crystal	symmetry	case	method	remark	result
Al$_{5}$As$_{3}$P$_{2}$	R3m	-	r2SCAN+D3(BJ)	-	calculated band gap 1.72 eV
NbMnRuIr	F-43m	-	PBEsol	-	volume 14.6 Å³ per atom
Sn$_{3}$Si$_{5}$	P$\bar{4}$3m	-	PBEsol	-	mean electron effective mass 0.17 electron masses
InGa$_{2}$AlSb$_{4}$	P$\bar{4}$2m	-	HSE06	-	formation energy -0.24 eV per atom
HfZrO$_{4}$	Cmmm	at a pressure of 9 GPa	r2SCAN	-	lattice constant a 6.741 Å; lattice constant b 6.754 Å; lattice constant c 3.208 Å; density 7.587 g/cm³; mean distance to the nearest neighbour 2.057 Å; shortest distance from Hf to its first shell of neighbours 2.044 Å
Al4Ga2Sb5As	R3	-	HSE06	-	highest zone-centre vibration of the computed cell 329.3 cm⁻¹; energy of mixing from Al2GaSb3 and Al2GaAs3 in the R3 structure 4.362 meV/atom
Cu$_{2}$MoBr$_{6}$	R$\bar{3}$	(0001) plane strained biaxially by +1.2%	LDA	-	density of states within about 0.2 eV of the Fermi level 0.504 states/eV per atom; spin polarisation near the Fermi level 99.77 %; largest spin moment on one atom 2.050 μB
Sr$_{2}$Zn$_{2}$In$_{2}$Al$_{3}$Ga	C2	-	r2SCAN+rVV10	-	volume 22.2 Å³ per atom
Ta7Mo	Cmmm	-2.4% biaxial strain in the (010) plane, other dimensions held	PBEsol	-	lowest optical phonon at the zone centre (negative if imaginary) 105.3 cm⁻¹
PbSO	P2$_{1}$2$_{1}$2	-	r2SCAN	-	density 6.584 g/cm³; mean distance to the nearest neighbour 2.111 Å; lattice constant a 4.837 Å; lattice constant b 5.994 Å; lattice constant c 8.881 Å; mean distance from O to its 3 nearest neighbours 2.227 Å
Al$_{4}$P$_{3}$Sb	I$\bar{4}$2m	-	rev-vdW-DF2	doubtful: it includes the strain energy of another functional's geometry	formation energy -0.50 eV per atom
Mg$_{2}$KGaS$_{4}$	I$\bar{4}$2m	constrained to the Mg$_{2}$AgGaS$_{4}$ lattice	PBE0	-	calculated band gap 4.93 eV